First-principles data

Task: estimate the SevenNet-0 (machine-learned potential) result for rhombohedral LiICl<sub>2</sub> (space group R-3m) (remark: doubtful: it relaxed to a cell whose proportions differ from the given one's by over 8%).
Answer: heat of formation -0.85 eV/atom

Task: estimate the PBE+D3(BJ) result for gamma-CuBr (space group F-43m) (+2% uniaxial strain along [111]).
Answer: ΔE vs. the undeformed cell 0.986 meV per atom and stress along the uniaxial loading direction (positive for tension) 0.684 GPa